Compound; Case; Method; Remark; Result
Si(111), with one H on each top Si atom; etch step (*Si)3SiH + Br2(g) → (*Si)3SiBr + HBr(g) (Br2 replacing H), 1.15 nm² cell; RPBE//r²SCAN+rVV10; not checked against measurements; "adsorption energy of the unreacted molecule (negative = exothermic) 0.14 eV; ΔE (separated reactants → separated products, best site) -1.65 eV"
hydroxylated (101) surface of α-cristobalite SiO₂ with 4.9 single silanol groups nm⁻²; etch step F2(g) → F (near the surface, with no covalent bond to it) + F (on the site's own Si), with none of the surface's bonds parted, where F isn't free, but shares its unpaired electron with O, 2.1 Å away (the first reaction of F2 near the Si-O back bond of (*O)3SiF), cell area 1.63 nm²; HSE06-D3(BJ)//r²SCAN+rVV10; not checked against measurements; adsorption energy of the unreacted molecule (negative = exothermic) -0.06 eV